Simulation summary

According to r²SCAN, strontium metaborate (P2₁/c) has a total magnetic moment per atom of 0.0 μB per atom.
According to a learned potential, on a structure that the potential relaxed and DFT didn't, Mo₃AlGe₃Si₂ (C2) has a mean atomic volume of the structure optimised with a machine-learned potential and not with DFT of 14.31 Å³/atom, an E_f (MLIP energy and geometry, not DFT-relaxed) of -0.292 eV atom⁻¹ and a ΔE_MLIP vs. competing phases (MLIP-relaxed, not DFT-relaxed) of 26 meV atom⁻¹.